Crystal, Symmetry, Theory, Exfoliation energy [meV/Å²]
ThTe3, P21/m, r2SCAN+rVV10, 18.0